DFT results

Q: What does BEEF-vdW give for monoclinic Mg4CdGeS4Te2 [Cm, monoclinic]?
A: The calculated band gap is 0.28 eV.

Task: estimate the r²SCAN result for a Pd_Ru center in tetragonal Ti2TaRu4Al [P4/mmm, tetragonal] (substitution level 1/16).
Answer: density of states within about 0.4 eV of the Fermi level 0.300 states/eV per atom

Task: estimate the GGA-PBEsol result for the (101) face of tetragonal Sc4Zn [I4/mmm, tetragonal] (t_film = 6.4 Å).
Answer: surface energy 1.43 J/m²

Q: What does r²SCAN give for a Pd_Y (q = 0) center (next to 6 In, 1 Pd and 7 Rh) in trigonal Y2Rh3PdIn2 [P3m1, trigonal] (32-atom simulation cell)?
A: The density of states within about 0.4 eV of the Fermi level is 0.616 states/eV per atom.